r2SCAN run on low-density amorphous InGaZnO4 (5.53 g/cm³), Zn atom (bonded to 4 O; 3.53 Å from the defect) at interstitial H (charge -1; as H on metal; nearest metals In at 1.9 Å, In at 2.3 Å, Ga at 3.2 Å, In at 3.2 Å and In at 3.3 Å) (remark: such values missed their lab check; a learned potential made the glass; usually not the lowest form at this charge) finished: nuclear quadrupole coupling constant C_Q of ⁶⁷Zn = 27.7 MHz, electric field gradient asymmetry parameter = 0.53